Computed values

Calculations on gaseous BOI (name: iodooxoboron) with G0W0@ωB97X-D3(BJ)//ωB97X-D3(BJ) (remark: not checked against measurements) yield a binding energy of occupied level 5 counted down from the HOMO, degenerate levels counted once of 23.0 eV and a binding energy of occupied level 6 counted down from the HOMO, degenerate levels counted once of 30.8 eV.